{"formula": "SbScSe₂Te", "case": "atomically thin sheet", "xc": "HSE06 hybrid DFT", "remark": "doubtful", "EA [eV]": 3.90}
{"formula": "MoSe₂", "case": "atomically thin sheet", "xc": "DFT (PBE)", "EA [eV]": 3.87}
{"formula": "GeSe", "case": "sheet, +0.8% biaxial strain in its plane", "xc": "HSE06@PBE", "EA [eV]": 3.21}
{"formula": "SnMgO2", "case": "sheet, +3% uniaxial strain along a shortest lattice vector, other dimensions held", "xc": "PBE+D3", "remark": "doubtful", "EA [eV]": 1.04}
{"formula": "Bi4Te3Se3", "case": "sheet, +2.25% biaxial strain in its plane", "xc": "HSE06@PBE", "EA [eV]": 4.92}
{"formula": "VOBr", "case": "atomically thin sheet, -0.75% biaxial strain in its plane", "xc": "HSE06 hybrid DFT", "remark": "doubtful: this k-mesh is coarse for a metal", "EA [eV]": 4.48}
{"formula": "WSe₂", "case": "atomically thin sheet, on the lattice of WS2", "xc": "DFT-LDA", "EA [eV]": 3.80}
{"formula": "As2S3", "case": "sheet", "xc": "PBEsol+D3", "EA [eV]": 3.73}
{"formula": "Bi₂ScIn₃Sb₂Te₁₂", "case": "atomically thin sheet, -1.5% biaxial strain in its plane", "xc": "DFT (PBE)", "remark": "doubtful", "EA [eV]": 4.97}
{"formula": "GeSnSSe₃", "case": "atomically thin sheet", "xc": "r2SCAN+SOC", "remark": "doubtful", "EA [eV]": 5.71}
{"formula": "BiSb₃Se₆", "case": "atomically thin sheet, +2.25% biaxial strain in its plane", "xc": "revPBE", "EA [eV]": 5.04}
{"formula": "As₂Te₃", "case": "atomically thin sheet, +1.2% biaxial strain in its plane", "xc": "PBE+D3(BJ)", "EA [eV]": 4.35}
{"formula": "PbSnO₂", "case": "atomically thin sheet, +1% biaxial strain in its plane", "xc": "PBE0@PBE", "remark": "doubtful", "EA [eV]": 2.62}
{"formula": "GeTe", "case": "sheet", "xc": "vdW-DF-C09", "EA [eV]": 3.45}
{"formula": "BiSb₅Se₂Te₇", "case": "atomically thin sheet", "xc": "r2SCAN meta-GGA", "remark": "doubtful", "EA [eV]": 4.50}
{"formula": "InS", "case": "atomically thin sheet", "xc": "RPBE", "EA [eV]": 3.63}